First-principles data

tetragonal lanthanum platinum silicide LaPt$_{2}$Si$_{2}$ [P4/nmm, tetragonal] (r²SCAN geometry) was studied in GGA-PBEsol, where its mean Fermi velocity equals 5.22 ×10⁵ m/s.
a pair of neutral Si and Sn atoms in vacuum (head-on impact, CM-frame energies, lowest electronic state obtained) was studied in scalar-relativistic Hartree-Fock (remark: not checked against measurements), where its distance of closest approach (at 1 eV) equals 2.000 Å, its distance of closest approach (at 3 eV) equals 1.868 Å, its distance of closest approach (at 10 eV) equals 1.616 Å, its distance of closest approach (at 30 eV) equals 1.332 Å, its distance of closest approach (at 100 eV) equals 1.029 Å and its distance of closest approach (at 300 eV) equals 0.794 Å.
Within optB88-vdW//rev-vdW-DF2, AlH$_{2}$(N,N'-dimethylacetamidinato) on the (111) surface of nickel (Me-amd: N,N'-dimethylacetamidinate) (remark: the same calculation in rev-vdW-DF2 missed its lab check on binding energies; some starts fell apart, so it may be short-lived) is found to have a harmonic free energy of adsorption at 10 Pa (200 °C) of -0.54 eV, a harmonic free energy of adsorption at 10 Pa (300 °C) of -0.22 eV and a harmonic free energy of adsorption at 10 Pa (400 °C) of 0.09 eV.
Within LAK on r²SCAN geometries, an O atom (neighbours Zn at 2.02 Å (which has 4 O), In at 2.20 Å (5 O), In at 2.26 Å (4 O), In at 2.28 Å (6 O); 2.2 Å from the defect) at an O vacancy (charge +1; the missing O was bonded to 3 In and 1 Ga; nearest metals In at 1.6 Å, Ga at 2.0 Å, In at 2.5 Å, In at 2.7 Å and Zn at 3.3 Å) in amorphous multicomponent oxide with In, Ga and Zn cations in a mole ratio of 3:2:1 (remark: a learned potential made the glass; it may ionize in a larger cell; this form is never the stable one in HSE06) is found to have a net s spin on the atom (in its PAW sphere) of 0.010 electrons and a net p spin on the atom (in its PAW sphere) of 0.021 electrons.
The reaction B2H6(g) → BH3* + BH3(g) (dissociative adsorption) at the two atoms of one dimer (bare Ge and bare Ge) on otherwise H-covered Si(001)-2×1, with its top two layers of Ge (2.36 nm² simulation cell) was studied in HSE06-D3(BJ)//r²SCAN+rVV10 with a ωB97M-V cluster correction (remark: not checked against measurements), where its adsorption energy before reaction (negative if bound) equals -0.40 eV and its reaction energy (from the separated reactants to the separated products) equals 0.59 eV.
the gas-phase reaction Ti(OiPr)4 + HF → TiF(OiPr)3 + iPrOH was studied in PBE0-D3(BJ) (remark: not checked against measurements), where its reaction enthalpy at 298 K equals -41.5 kJ/mol and its reaction entropy at 298 K and 1 bar equals 32 J/(mol K).
Within r²SCAN on r²SCAN+rVV10 geometries, a surface O atom (bonded to 2 Al, and to Si of the adsorbate; 0.4 Å above the adsorbate-free surface's top heavy atom) beside intact adsorbed SiHCl3 on bare (0001) surface of α-Al$_{2}$O$_{3}$ (adsorption density 0.73 nm⁻²) (remark: at best metastable, as a reacted form is lower; a bond of the surface opens) is found to have a Bader charge of O (ground state) of -1.65 e and a Bader charge of O (with the core hole, counting its charge) of -0.96 e.
rhombohedral intermetallic Al$_{5}$Mo [R$\bar{3}$c, rhombohedral] (Al-rich by 0.2 at.%) was studied in PBEsol + transition-state theory with r²SCAN vibrations (remark: the same calculation in r2SCAN missed its lab check on diffusion in compounds; a lower path may exist), where its Arrhenius activation energy at 300 °C of the net-transport (not tracer) diffusivity of Mo (along c) equals 4.64 eV, its log10 of the net-transport (not tracer) diffusivity of Mo in cm²/s at 100 °C (along c) equals -64.8, its log10 of the net-transport (not tracer) diffusivity of Mo in cm²/s at 300 °C (along c) equals -43.0 and its log10 of the net-transport (not tracer) diffusivity of Mo in cm²/s at 400 °C (along c) equals -36.9.
Within ωB97M-V//PBE0-D3(BJ) in PySCF, the gas-phase reaction Y(OEt)3 → Y(OEt)2 + OEt (remark: not checked against measurements) is found to have a bond dissociation enthalpy at 298 K of 455.2 kJ/mol.
Within rev-vdW-DF2, the reaction dmap* → CH3N(CH3)CH2C(CH3)O* + H* on Ni-terminated δ-Ni2Si(100) (axes b < a < c) (dmap: 1-dimethylamino-2-propoxide) (remark: not checked against measurements) is found to have a reaction energy (each species adsorbed separately) of 0.53 eV.
An interstitial chromium atom at an extrinsic-type stacking fault lying in the (111) plane of cubic Ge [Fd$\bar{3}$m, cubic] (defect charge of +1) was studied in PBEsol on rescaled r²SCAN geometries (VASP) (remark: not checked against measurements), where its segregation energy (on the lowest site in or beside the fault, negative if bound) equals -0.007 eV.
The reaction In* + SiCl4(g) → [1 Si in In's place, with 1 Cl adsorbed]* + InCl3(g) at a top In atom (originally bonded to 5 O) on clean In$_{2}$O$_{3}$(111), bixbyite (D5_3) structure (in-plane supercell area: 1.78 nm2) was studied in HSE06-D3(BJ)//r²SCAN+rVV10 (remark: not checked against measurements), where its reaction energy of the conversion equals -1.97 eV.